Calculated properties

[BLYP] antifluorite Mg2C, point defect Se_C, substitution level 1/16 (remark: doubtful: the moment doesn't fit the electron count, so bands are partly filled on this k-mesh): net spin magnetisation per cell = 0.812 μB, maximum atom-resolved spin moment = 0.004 μB
[HSE06 hybrid DFT] ordered In0.875Al0.125As0.375Sb0.625 in P3m1, #156, neutral point defect Sb_i, 48-atom host supercell (remark: doubtful): net spin magnetisation per cell = 0.015 μB, maximum atom-resolved spin moment = 0.007 μB
[LMBJ] Sc2CdSnO6 in R3, #146, neutral point defect Va_Sc (site 1 of 2), 40-atom host supercell: net spin magnetisation per cell = 3 μB, maximum atom-resolved spin moment = 0.758 μB
[PBE0] InGa3AlSb5 in Cm, neutral Ga vacancy (site 2 of 3), 30-atom cell (remark: doubtful): net spin magnetisation per cell = 0.012 μB, maximum atom-resolved spin moment = 0.003 μB
[M08-HX] zinc-blende HgSe in F-43m, Ir substituting for Hg, 1 in 16 (remark: doubtful): net spin magnetisation per cell = 3 μB, maximum atom-resolved spin moment = 1.841 μB
[PBEsol+U] BaZrAs2O8 in P-3, #147, point defect Ge_As, substitution level 1/6: net spin magnetisation per cell = 1 μB, maximum atom-resolved spin moment = 0.514 μB
[r2SCAN meta-GGA] polar orthorhombic HfO2 in Pca21, #29, point defect H_O (4-fold site), 6.25% H-doped: net spin magnetisation per cell = 1 μB, maximum atom-resolved spin moment = 0.090 μB
[r2SCAN meta-GGA] Ga4Al2P3Sb3 in P3m1, #156, neutral point defect Va_Ga (site 2 of 4), 36-atom host supercell (remark: doubtful: the moment doesn't fit the electron count, so bands are partly filled on this k-mesh): net spin magnetisation per cell = 0.734 μB, maximum atom-resolved spin moment = 0.071 μB
[HLE16] Li2CrF6 in P42/mnm, #136, neutral point defect Va_Li, 36-atom host supercell: net spin magnetisation per cell = 7 μB, maximum atom-resolved spin moment = 2.427 μB
[r2SCAN meta-GGA] CuMoO4-III, point defect Li_Mo, substitution level 1/4 (remark: not the ground state): net spin magnetisation per cell = 3 μB, maximum atom-resolved spin moment = 0.987 μB
[r2SCAN+D3(BJ)] RbTaSBr4 in C2, #5, neutral point defect Br_S, 28-atom host supercell: net spin magnetisation per cell = 1 μB, maximum atom-resolved spin moment = 0.447 μB
[r2SCAN meta-GGA] Zn2SiO4-V in Imma, Co substituting for Si, 1 in 4: net spin magnetisation per cell = 5 μB, maximum atom-resolved spin moment = 3.020 μB
[DFT (PBEsol)] RbCaBrI2 in P21/m, #11, point defect S_Br, substitution level 1/6: net spin magnetisation per cell = 1 μB
[DFT (PBEsol)] ordered Y3Sc0.5Al0.5N4 in P2/m, #10, neutral point defect Va_Y (site 1 of 4), 32-atom host supercell (remark: doubtful): net spin magnetisation per cell = 0.283 μB, maximum atom-resolved spin moment = 0.083 μB
[DFT (PBEsol)] sodalite-type Ca4Al6O13, point defect Pb_Al, substitution level 1/12: net spin magnetisation per cell = 1 μB, maximum atom-resolved spin moment = 0.150 μB
[rVV10] NbMo3Se4Te4 in P3m1, #156, point defect Cr_Mo (next to 6 Se), substitution level 1/9 (remark: doubtful: a missing or small moment may come from starting with too little spin, or none): net spin magnetisation per cell = 0.018 μB
[r2SCAN meta-GGA] Ti4AlN3 in P63/mmc, #194, point defect B_N (site 2 of 2), 4.17% B-doped (remark: doubtful: the moment doesn't fit the electron count, so bands are partly filled on this k-mesh): net spin magnetisation per cell = 0.975 μB, maximum atom-resolved spin moment = 0.058 μB
[AM05] La3BiO3 in C2/m, #12, point defect Hf_La (site 1 of 3), substitution level 1/18: net spin magnetisation per cell = 1 μB, maximum atom-resolved spin moment = 0.029 μB
[DFT (PBEsol)] Bi2Si3O9 in P63/m, #176, point defect Cr_Bi, substitution level 1/4: net spin magnetisation per cell = 3 μB, maximum atom-resolved spin moment = 2.409 μB
[optPBE-vdW] Ca2CoCuN2 in Pmmm, #47, point defect Ni_Co, substitution level 1/4 (remark: doubtful: the moment doesn't fit the electron count, so bands are partly filled on this k-mesh): net spin magnetisation per cell = 0.601 μB, maximum atom-resolved spin moment = 1.006 μB
[HSE12] Lu2FeS4 in Fd-3m, Br substituting for S, 1 in 16: net spin magnetisation per cell = 15.41 μB, maximum atom-resolved spin moment = 3.543 μB
[BEEF-vdW] stannite-type Cu2HgSiTe4, point defect Sn_Hg, substitution level 1/4 (remark: doubtful): net spin magnetisation per cell = 0.212 μB, maximum atom-resolved spin moment = 0.028 μB
[DFT (PBEsol)] MgTl2MnF6 in Fm-3m, #225, point defect O_F, substitution level 1/18: net spin magnetisation per cell = 14 μB, maximum atom-resolved spin moment = 4.340 μB
[r2SCAN+D3(BJ)-ATM] GaAl4NAs4 in Cm, #8, neutral point defect Va_N, 50-atom host supercell: net spin magnetisation per cell = 1 μB, maximum atom-resolved spin moment = 0.053 μB
[HSE06 hybrid DFT] Ge2As2Te5 in P-3m1, #164, point defect Nb_As, substitution level 1/8: net spin magnetisation per cell = 2 μB, maximum atom-resolved spin moment = 1.485 μB
[rVV10] PdSnS4 in C2/m, #12, point defect Br_S (next to 1 Pd and 2 Sn), substitution level 1/36: net spin magnetisation per cell = 1 μB, maximum atom-resolved spin moment = 0.331 μB
[DFT (PBEsol)] Li2TiF6 in P-31m, #162, point defect O_F, 2.78% O-doped: net spin magnetisation per cell = 1 μB, maximum atom-resolved spin moment = 0.788 μB
[r2SCAN meta-GGA] RbFeGaF6 in P312, #149, neutral point defect Rb_i, 27-atom host supercell: net spin magnetisation per cell = 11.07 μB, maximum atom-resolved spin moment = 3.442 μB
[r2SCAN meta-GGA] Co4PdNi in P-6m2, neutral Pd vacancy, 54-atom cell (remark: doubtful): net spin magnetisation per cell = 76.15 μB
[LAK] ordered Sn0.25Ge0.25Si0.5O2 in P2, #3, neutral point defect Va_Si (site 2 of 2), 24-atom host supercell: net spin magnetisation per cell = 4 μB, maximum atom-resolved spin moment = 0.656 μB
[DFT-LDA] Rb2O in R-3m, #166, neutral point defect H_i, 24-atom host supercell (remark: doubtful): net spin magnetisation per cell = 0.000 μB, maximum atom-resolved spin moment = 0.000 μB
[r2SCAN+rVV10] RbLiCrO4 in P63, #173, point defect Hg_Li, substitution level 1/6: net spin magnetisation per cell = 1 μB, maximum atom-resolved spin moment = 0.180 μB